With MEAM (force field), we obtain for MnFeCo<sub>2</sub>Ni<sub>6</sub> [P2<sub>1</sub>/m, #11] a shear sound speed (polycrystalline) of 3.078 km s⁻¹ and an elastic Debye temperature θ<sub>D</sub> of 457.8 K.
Calculations on Mo3Si4Ge2 [C2] with MACE-MPA-0 (machine-learned potential) yield a shear sound speed (polycrystalline) of 4.409 km s⁻¹ and an elastic Debye temperature θ<sub>D</sub> of 602.9 K.
With PET-OMat-S (machine-learned potential), we obtain for ordered Cs<sub>0.5</sub>Rb<sub>0.5</sub>Se<sub>3</sub> [P1, #1] a shear sound speed (polycrystalline) of 1.018 km s⁻¹ and an elastic Debye temperature θ<sub>D</sub> of 101.1 K.
Calculations on Cu4C4N4TeSeS2 [Cm] with MACE-MPA-0 (machine-learned potential) yield a shear sound speed (polycrystalline) of 1.593 km s⁻¹ and an elastic Debye temperature θ<sub>D</sub> of 198.5 K.
Calculations on Cu<sub>8</sub>LiZn<sub>5</sub> [C2/m, #12] with PET-MAD-S 1.6 (machine-learned potential) yield a shear sound speed (polycrystalline) of 2.525 km s⁻¹ and an elastic Debye temperature θ<sub>D</sub> of 364.4 K.
With PET-OMat-S (machine-learned potential), we obtain for Zn<sub>2</sub>Cd<sub>3</sub>HgS<sub>4</sub>Se<sub>2</sub> [P1, #1] a shear sound speed (polycrystalline) of 1.966 km s⁻¹ and an elastic Debye temperature θ<sub>D</sub> of 223.5 K.
With PET-MAD-S 1.6 (machine-learned potential), we obtain for HfZr<sub>3</sub>GaSi [C2, #5] a shear sound speed (polycrystalline) of 2.939 km s⁻¹ and an elastic Debye temperature θ<sub>D</sub> of 357.8 K.
Calculations on La<sub>3</sub>YNi<sub>14</sub> [R3m, #160] with MACE-MPA-0 (machine-learned potential) yield a shear sound speed (polycrystalline) of 2.437 km s⁻¹ and an elastic Debye temperature θ<sub>D</sub> of 330.4 K.